{"formula": "[Cd(NH2OH)(OH)(H2O)4]⁺(aq)", "case": "octahedral, singlet, ligand bound by 1 amine N, protonated at O on N; ligand, in any protonation state: hydroxylamine", "xc": "B3LYP-D4/C-PCM with 12 explicit outer waters", "Cd–N(ligand amine) distance (mean) [Å]": 2.384, "mean Cd–OH bond distance [Å]": 2.274, "mean cadmium–oxygen distance for inner-sphere water ligands [Å]": 2.380, "number of hydrogen bonds accepted from the solute by outer-shell water molecules": 8, "H-bond count with outer waters (solute as acceptor)": 7}